Simulation summary

Task: estimate the r2SCAN+SOC result for InSnCu$_2$ (space group P-6m2, hexagonal) (remark: doubtful: it includes the strain energy of another functional's geometry).
Answer: relative energy taking the P-3m1 atomic ordering with 50% unlike-species pairs as zero -6.923 meV per atom

Task: estimate the r²SCAN result for InScN2 (space group P-6m2).
Answer: relative energy taking the P-3m1 atomic ordering with 50% unlike-species pairs as zero 27.08 meV per atom